DFT results

According to r2SCAN+rVV10, interstitial C at the coincidence interface of Al3Sc(111) with two sheets of graphene (area per solute 0.87 nm², commensurate at 3:16 surface cells, twist angle of 30°, in-plane strains of 1.8% and 1.8% in the graphene) (remark: not checked against measurements; an idealized interface, with no sites tried inside the graphene; may not be fully relaxed) has a free-surface segregation energy from an interstitial site in bulk Al3Sc (negative if bound) (solute on the graphene fracture surface) of 5.43 eV. At the r²SCAN level, interstitial F at the metastable form of the coincidence interface of Al3Sc(111) with N-terminated wurtzite AlN(000-1) (area per solute 1.16 nm², supercell with 4:13 surface cells, rotation angle 13.9°, in-plane strains in AlN of 3.2% and 3.2%) (remark: not checked against measurements; an idealized interface, with no sites tried inside the AlN; the clean interface may be only metastable; the conductor would break within itself first; the fracture surfaces are metastable) shows an E_seg^FS, interstitial solute from bulk Al3Sc to the Al3Sc fracture surface (negative = bound) of -4.21 eV.